Calculated properties

amorphous In2O3, In atom (bonded to 5 O at 2.04 to 2.25 Å), defect-free, quenched sample 2
functional: LAK on r²SCAN geometries
remark: such values missed their lab check, which had only other elements; a learned potential made the glass
quadrupole coupling C_Q of ¹¹⁵In: -277 MHz

amorphous InGaZnO4 (a-InGaZnO4), O atom (bonded to 1 Ga and 2 Zn; 3.21 Å from the defect) at an O vacancy holding two H (charge +2; as one H on metal and a hydroxyl; the missing O was bonded to 1 In, 1 Ga and 1 Zn; nearest metals Ga at 1.8 Å, In at 2.4 Å, Zn at 2.5 Å, Zn at 3.0 Å and Ga at 3.6 Å)
functional: r2SCAN
remark: such values missed their lab check; a learned potential made the glass
quadrupole coupling C_Q of ¹⁷O: 4.27 MHz
field-gradient asymmetry η: 0.66

loss of one I atom from adsorbed Al(CH3)I to the Mo(110) surface, leaving Al(CH3)* and I*
functional: harmonic transition-state theory on RPBE//rev-vdW-DF2
remark: an earlier saddle may be higher
log10 of the backward rate constant in s⁻¹ (300 °C, per site at unit coverages): 9.6

elementary step Ir(acac)2* → Ir(CH3C(O)CC(CH3)O)(acac)* + H* over Ir(211), acac: acetylacetonate
functional: harmonic transition-state theory on RPBE//rev-vdW-DF2
log10 of the forward rate constant in s⁻¹ (200 °C): 4.2
log10 of the forward rate constant in s⁻¹ (300 °C): 5.9
log10 of the forward rate constant in s⁻¹ (400 °C): 7.0
log10 of the backward rate constant in s⁻¹ (300 °C, per site at unit coverages): -2.2

one Al atom adsorbed on bare β-Mo2N-type tetragonal W2N(001), unreacted with the surface
functional: RPBE
remark: the same calculation in r2SCAN+rVV10 missed its lab check; the surface is metastable, as it has a lower form
binding energy against the free atom (positive if bound): 3.63 eV

amorphous GaZnO_x (Ga/Zn = 1/5), Zn atom (neighbours O at 1.98, 2.02, 2.07 and 2.11 Å; H at 1.78 Å; nearest metal Zn at 2.94 Å; 1.78 Å from the defect) at interstitial H (charge 0; as H on metal; nearest metals Zn at 1.7 Å, Zn at 1.8 Å, Zn at 3.1 Å, Zn at 3.3 Å and Ga at 3.3 Å)
functional: r2SCAN
remark: a learned potential made the glass; the structure isn't a minimum in HSE06; the isotropic part lacks core polarization; this form is never the stable one in HSE06
isotropic ⁶⁷Zn hyperfine coupling: -40.4 MHz
principal ⁶⁷Zn hyperfine value (smallest in size): -33.7 MHz
principal ⁶⁷Zn hyperfine value (middle in size): -34.5 MHz
principal ⁶⁷Zn hyperfine value (largest in size): -53.1 MHz

interstitial Cu at the Σ13 (510)[001] symmetric tilt grain boundary in diamond-cubic Si, charge state +1, one solute atom per 1.51 nm²
functional: r2SCAN
remark: not checked against measurements; no finite-size charge correction
segregation energy from an interstitial site in bulk Si (negative if bound) (most stable site): -0.50 eV

CuAu-ordered GaAlAs2 (P-4m2), interstitial Ru, an ordered alloy, with the pure elements as reservoirs
functional: r²SCAN with HSE06 band edges
remark: a lower state may be missing; not checked against measurements
formation energy with Fermi level in mid gap: 2.52 eV
most stable charge with Fermi level in mid gap: 0.00 e

the hcp Ru(0001) / 7 Si atoms per nm² / hcp Ru(0001) junction, listed from the bottom up, close-packed rows parallel
functional: r2SCAN
remark: this method missed its lab check; an idealized interface; a lower structure may exist
work of separation (at the weakest cut): 4.64 J/m²

reaction SiCH3* → CH3* + Si* on Si-terminated MnP-type RhSi(011) (axes b < a < c)
functional: rev-vdW-DF2
remark: not checked against measurements
reaction energy (each species adsorbed separately): -0.21 eV

clean TiC(100) surface, reaction MoO2Cl2 → MoOCl2* + O*, 10 Pa gas pressure, 1.21 nm² cell
functional: transition-state theory on optB88-vdW//r²SCAN+rVV10
remark: r2SCAN+rVV10 missed its lab check on sticking probabilities; a higher saddle may lie on the way; a structure isn't fully relaxed; the product can fall back, so it assumes a further step that takes 1 s; with estimated vibrations
log10 of the net rate per site in s⁻¹, ignoring competing reactions (150 °C): -13.6
log10 of the net rate per site in s⁻¹, ignoring competing reactions (250 °C): -10.7
log10 of the net rate per site in s⁻¹, ignoring competing reactions (350 °C): -8.8
log10 of the net rate per site in s⁻¹, ignoring competing reactions (450 °C): -7.3

amorphous In-Ga-Zn-O (In:Ga:Zn = 1:3:2), O atom (bonded to 1 In and 3 Ga; to 3 Ga without the defect; 3.65 Å from the defect) at an O vacancy holding two H (charge 0; as two H on metals; the missing O was bonded to 2 In, 1 Ga and 1 Zn; nearest metals In at 1.6 Å, Ga at 1.8 Å, Zn at 2.7 Å, In at 3.3 Å and Ga at 3.8 Å)
functional: HSE06 on r²SCAN geometries
remark: such values missed their lab check; a learned potential made the glass; the structure isn't a minimum in HSE06; includes a lasting rearrangement of the glass; the sign means little, as η is near 1
quadrupole coupling C_Q of ¹⁷O: -1.96 MHz

orthorhombic tritantalum pentanitride, Ar interstitial
functional: r²SCAN with HSE06 band edges
remark: a lower state may be missing
only stable charge: 0.00 e

amorphous In-Ga-Zn-O (In:Ga:Zn = 2:2:1), In atom (with a share of the trapped electrons; neighbours O at 2.17, 2.18, 2.20, 2.29 and 2.34 Å; nearest metal In at 2.83 Å; 4.95 Å from the defect) at interstitial H (charge -1; as a hydroxyl; nearest metals Ga at 2.4 Å, Zn at 2.4 Å, Ga at 2.6 Å, In at 2.8 Å and Zn at 2.9 Å)
functional: r²SCAN ΔSCF
remark: not checked against measurements; a learned potential made the glass; it may ionize in a larger cell; metals trap two of the electrons, and in HSE06 such forms are almost never as stable as charge +1; without the cell's charged background, about 0.2 eV higher per unit of positive charge
core-level In 3d binding-energy shift (relative to its element's mean in the defect-free film): -0.17 eV

gas-phase reaction Ca(acac)2 + H2O → Ca(OH)(acac) + Hacac, acac: acetylacetonato
functional: r²SCAN-D4//PBE0-D3(BJ)
remark: not checked against measurements
reaction enthalpy at 298 K: 123.6 kJ/mol

oxygen vacancy (V_O) in amorphous indium zinc oxide with In:Zn = 2:1, sample #2, 168 atoms
functional: r²SCAN + transition-state theory
remark: a learned potential made the glass; not checked against measurements; the highest saddle's energy is only estimated
log10 of the defect's diffusivity in cm²/s (charge +2, at 100 °C): -14.7
log10 of the defect's diffusivity in cm²/s (charge +2, at 200 °C): -11.9
log10 of the defect's diffusivity in cm²/s (charge +2, at 300 °C): -10.2
log10 of the defect's diffusivity in cm²/s (charge +2, at 400 °C): -8.9

quartz (silicon(IV) oxide) (P3221), Mg dopant on a Si site, charge state -1, total spin 1/2, approximate point group C1
functional: r²SCAN on HSE06 geometries
remark: HSE06, which gave the structure, may spread the hole too far
net spin on all the Mg atoms: -0.01 electrons
net spin on all the O atoms: 1.01 electrons
net spin on all the Si atoms: -0.01 electrons

amorphous InZnO_x (In/Zn = 1/1), O atom (bonded to 3 In; 2.88 Å from the defect) at interstitial H (charge +1; as a hydroxyl; nearest metals In at 2.5 Å, In at 2.6 Å, In at 2.9 Å, In at 3.2 Å and Zn at 3.2 Å)
functional: LAK on r²SCAN geometries
remark: such values missed their lab check; a learned potential made the glass; includes a lasting rearrangement of the glass
quadrupole coupling C_Q of ¹⁷O: 4.38 MHz

Rh atom inserted into amorphous W2N, relaxed from the largest voids, site-averaged
functional: r2SCAN
remark: a learned potential made the glass
Bader charge of Rh (at the easiest hop's saddle): -0.33 e
Bader volume of Rh (at the easiest hop's saddle): 17.3 Å³
magnetic moment of Rh (at the easiest hop's saddle): 0.0 μB
distance from Rh to its nearest atom (at the easiest hop's saddle): 2.19 Å

amorphous In-Ga-Zn-O (In:Ga:Zn = 1:1:2), O atom (neighbours Ga at 1.80 Å (which has 4 O), Zn at 1.87 Å (4 O), In at 2.14 Å (6 O)), defect-free, melt-quenched sample 4, broadened by 1 eV, energy scale aligned to the experimental peak of ZnO
functional: r²SCAN with a full core hole
remark: such values missed their lab check; a learned potential made the glass
onset of the O K-edge absorption (where the cross-section reaches 0.25 Mb): 532.21 eV
centroid of the O K-edge absorption (over 528 to 548 eV): 538.59 eV
peak energy of the O K-edge absorption (1st of 4 peaks): 534.6 eV
peak energy of the O K-edge absorption (2nd of 4 peaks): 537.8 eV
peak energy of the O K-edge absorption (3rd of 4 peaks): 539.5 eV
peak energy of the O K-edge absorption (4th of 4 peaks): 543.5 eV

GeH(GeH3)(OH)-H oxidation at the Ge-H bond (Ge cluster model, oxidant: HO2⁻, solvent: water), explicit solvation by 3 extra waters, 1 molar etchant, oxidation in more than one elementary step
functional: LC-ωPBE-D3(BJ)/SMD//B3LYP-D4
remark: this method missed its lab check; no saddle was found, so a constrained structure stands in for it
Gibbs energy of the first transition state relative to the separated reactants (Ge-O forms, 25 °C): 22.9 kJ/mol

Al-O bond breaking by HBr(aq) in Al2O3 modeled as an Al(OH)2(H2O)-OAl(OH)2(H2O) cluster, extra explicit H2O: 3, etchant: 1 mol/L, preassociated, pathway: direct, no adduct
functional: B3LYP-D4/C-PCM
remark: this method missed its lab check; the metal has fewer neighbors than in many solids, so may react far more easily than its film; the metal may hold too few waters; ωB97M-V's barriers on metals are below measured ones; forms with a further bridge, which can be much lower, were left out
Gibbs energy rise at 25 °C (between the two points that set ωB97M-V's barrier): 60.9 kJ/mol

solid Ta(NtBu)(NMe2)3, molecular crystal, space group R-3, 2 formula units per primitive cell, hypothetical packing copied from the Nb analogue, an ordered model of a disordered crystal
functional: r²SCAN+rVV10//rev-vdW-DF2
remark: the same calculation in rev-vdW-DF2 missed its lab check on differences between like compounds; melting and decomposition are ignored
log10 of the vapor pressure in Pa (25 °C): -1.3
log10 of the vapor pressure in Pa (75 °C): 1.2
log10 of the vapor pressure in Pa (125 °C): 3.1
sublimation temperature at a vapor pressure of 1 Torr: 370 K

amorphous In-Ga-Zn-O (In:Ga:Zn = 1:3:6), O atom (neighbours Ga at 1.90 Å (which has 3 O), Ga at 1.90 Å (4 O), Zn at 2.01 Å (4 O); 2.37 Å from the defect) at an O vacancy (charge 0; the missing O was bonded to 1 Ga and 3 Zn; nearest metals Zn at 2.1 Å, Zn at 2.1 Å, Zn at 2.5 Å, Ga at 2.6 Å and Ga at 3.1 Å), broadening of 1 eV, energy axis shifted so the ZnO peak matches experiment
functional: LAK with a full core hole on r²SCAN geometries
remark: not checked against measurements; a learned potential made the glass
peak cross-section of the O K-edge absorption (1st of 3 peaks): 1.19 Mb
peak cross-section of the O K-edge absorption (2nd of 3 peaks): 0.44 Mb
peak cross-section of the O K-edge absorption (3rd of 3 peaks): 0.46 Mb